Calculated properties

PET-MAD-S 1.6 (machine-learned potential) predicts that rhombohedral AlZn2PtY4 (space group R-3m, no. 166) (remark: without LO-TO splitting) has an ω_max(Γ) of 232 cm⁻¹.
SevenNet-0 (machine-learned potential) predicts that orthorhombic AlGa2Ca (space group Pnma, no. 62) (remark: without LO-TO splitting) has an ω_max(Γ) of 259 cm⁻¹.
N12 predicts that tetragonal Co3Rh (space group P4/mmm, no. 123) (remark: without LO-TO splitting) has an ω_max(Γ) of 235 cm⁻¹.
GGA-PBEsol gives Ru2CoNi (space group R-3m) (remark: without LO-TO splitting) an ω_max(Γ) of 260 cm⁻¹.
SevenNet-l3i5 (machine-learned potential) predicts that rhombohedral GaNi2La (space group R-3m, no. 166) (remark: without LO-TO splitting) has an ω_max(Γ) of 230 cm⁻¹.
GGA-PBEsol predicts that K2Pd2CoS4 (space group Fmmm) (remark: without LO-TO splitting) has an ω_max(Γ) of 372 cm⁻¹.
rigid-ion Morse (force field) predicts that Mg2Si3O8 (space group C2/m) (remark: without LO-TO splitting) has an ω_max(Γ) of 957 cm⁻¹.
MACE-MPA-0+D3(BJ) (machine-learned potential) predicts that monoclinic BiSb5Se6Te3 (space group Cm, no. 8) (remark: without LO-TO splitting) has an ω_max(Γ) of 197 cm⁻¹.
GGA-PBEsol predicts that La2Au4Ag3 (space group Fmmm) (remark: without LO-TO splitting) has an ω_max(Γ) of 230 cm⁻¹.
rVV10 gives monoclinic BiAs3S6 (space group P2_1/m, no. 11) (remark: without LO-TO splitting) an ω_max(Γ) of 332 cm⁻¹.
GGA-PBEsol gives tetragonal In3PtSc4 (space group P4/mmm, no. 123) (remark: without LO-TO splitting) an ω_max(Γ) of 228 cm⁻¹.
GGA-PBEsol predicts that Co5Ga6 (space group Immm) (remark: without LO-TO splitting) has an ω_max(Γ) of 293 cm⁻¹.
PET-OMat-S (machine-learned potential) gives hexagonal In8Co (space group P-62m, no. 189) (remark: without LO-TO splitting) an ω_max(Γ) of 154 cm⁻¹.
GGA-PBEsol predicts that FePt2Ni2 (space group R3m) (remark: without LO-TO splitting) has an ω_max(Γ) of 287 cm⁻¹.
PET-OMat-S (machine-learned potential) gives tetragonal Mo4Nb (space group I4/m, no. 87) (remark: without LO-TO splitting) an ω_max(Γ) of 257 cm⁻¹.
GGA-PBEsol predicts that MgCd4Te5 (space group R3m) (remark: without LO-TO splitting) has an ω_max(Γ) of 261 cm⁻¹.
EAM (force field) gives TiPdNiAu (space group I-4m2) (remark: without LO-TO splitting) an ω_max(Γ) of 242 cm⁻¹.
MACE-MPA-0 (machine-learned potential) gives CdGeTeO6 (space group P312) (remark: without LO-TO splitting) an ω_max(Γ) of 675 cm⁻¹.
MEAM (force field) gives CoPt (space group P4/nmm) (remark: without LO-TO splitting) an ω_max(Γ) of 226 cm⁻¹.
GGA-PBEsol gives Fr2ScInCl6 (space group Fm-3m) (remark: without LO-TO splitting) an ω_max(Γ) of 283 cm⁻¹.
GGA-PBEsol predicts that trigonal Cu4Ca3Sr (space group P3m1, no. 156) (remark: without LO-TO splitting) has an ω_max(Γ) of 214 cm⁻¹.
GGA-PBEsol predicts that rhombohedral V3C2 (space group R-3c, no. 167) (remark: without LO-TO splitting) has an ω_max(Γ) of 730 cm⁻¹.
GGA-PBEsol predicts that orthorhombic CoCr3 (space group Cmcm, no. 63) (remark: doubtful; without LO-TO splitting) has an ω_max(Γ) of 331 cm⁻¹.
PET-OMat-S (machine-learned potential) predicts that tetragonal CoRhCaP2 (space group I-4m2, no. 119) (remark: without LO-TO splitting) has an ω_max(Γ) of 350 cm⁻¹.
SevenNet-l3i5 (machine-learned potential) gives Mg5ZnGa6 (space group Immm) (remark: without LO-TO splitting) an ω_max(Γ) of 213 cm⁻¹.
MACE-MPA-0 (machine-learned potential) gives tetragonal IrBaGe (space group P4/nmm, no. 129) (remark: without LO-TO splitting) an ω_max(Γ) of 187 cm⁻¹.
PET-OMat-S (machine-learned potential) gives monoclinic Rh2AsSb (space group P2_1/c, no. 14) (remark: without LO-TO splitting) an ω_max(Γ) of 228 cm⁻¹.
SevenNet-l3i5 (machine-learned potential) predicts that orthorhombic BaAsF (space group Cmcm, no. 63) (remark: without LO-TO splitting) has an ω_max(Γ) of 228 cm⁻¹.
GGA-PBEsol predicts that trigonal In2AuNiPd (space group P3m1, no. 156) (remark: without LO-TO splitting) has an ω_max(Γ) of 234 cm⁻¹.
PET-OMAD-S (machine-learned potential) gives orthorhombic PdRb2SSe (space group Imm2, no. 44) (remark: without LO-TO splitting) an ω_max(Γ) of 306 cm⁻¹.
PET-OMAD-S (machine-learned potential) predicts that tetragonal Au2Pd5Te (space group I4/mmm, no. 139) (remark: without LO-TO splitting) has an ω_max(Γ) of 190 cm⁻¹.
rVV10 gives trigonal AlAsSiS (space group P3m1, no. 156) (remark: without LO-TO splitting) an ω_max(Γ) of 485 cm⁻¹.